Computed values

cubic iron [Fm-3m, #225] by PBEsol → density ρ 9.368 g/cm³, ⟨dNN⟩ 2.410 angstrom, lattice constant a 3.408 angstrom, ⟨d⟩ from the Fe site to its 12 NNs 2.410 angstrom; vs experimental value: a = 3.59 Å (γ, fcc); Fe (native iron, cubic, Im-3m): density = 7.88 g/cm³
InGaSe3 [R32] by LDA → volume 23.0 Å³ per atom
hexagonal Ir-Co compound IrCo3 [P-6m2, #187], ε_biax = +2% in the (0001) plane, all other strains zero by PBEsol → N(E) within ~0.2 eV of EF 1.254 states/eV per atom, mean Fermi velocity ⟨vF⟩ 2.611 10⁵ m/s, spin polarization around the Fermi energy -9.61 %, maximum spin magnetic moment on a single atom 1.705 Bohr magnetons, E_strain 17.62 meV/atom, avg. in-plane stress (+ = tension) 11.67 GPa
SnGe2SiO8 [Imm2], at 12 GPa by r²SCAN → hole effective mass (harmonic mean over directions) 1.280 m_0
monoclinic ordered In2S1.5Te1.5 [C2/m, #12] by r2SCAN+rVV10 → calculated bandgap 0.00 eV
monoclinic VNbAs2Cl2 [P2/m, #10], +2% (010) biaxial strain by PBEsol → lattice constant a 6.027 angstrom, b 3.229 angstrom, c-axis lattice parameter 6.609 angstrom, density ρ 5.167 g/cm³, ⟨dNN⟩ 2.458 angstrom, distance from chlorine to the closest atom in its first coordination shell 2.386 angstrom
trigonal VSn2Se6 (vanadium tin selenide) [P-3m1, #164] by PET-OMat-S (machine-learned potential) (remark: doubtful: it includes the strain energy of another functional's geometry) → formation energy from the elements -0.37 eV per atom
VW2MoSi8 [P2/m], -2% biaxial strain in the (010) plane by r²SCAN → volume 12.8 Å³ per atom
rhombohedral ScAl2GaO6 (scandium aluminum gallium oxide) [R3, #146], shear strain of +2.25% between the [1-100] and [0001] directions by PBEsol → electron effective mass m* 0.44 m_0
trigonal Mo3CrN4 (molybdenum chromium nitride) [P-3m1, #164], P3m1 configuration, 12% heteroatomic pairs by PBE → N(E) within ~0.4 eV of EF 0.576 states/eV per atom
WO3 [Pm-3m] by r²SCAN (remark: without LO-TO splitting) → highest Γ-point phonon frequency 588 cm⁻¹
tin selenide, isolated sheet, biaxial in-plane strain ε = +1.5% by HSE06 → electron affinity (EA) 3.28 eV